Calculated properties

compound	symmetry	functional	bulk modulus [GPa]
Hf2N5V3	R-3m, #166	MACE-MPA-0 (machine-learned potential)	253
B2 RhAl	Pm-3m	r2SCAN+rVV10	219
SnGeO4	Cmmm	rigid-ion Morse (force field)	247
CuGa2Pt	P4/mmm, #123	PBEsol	150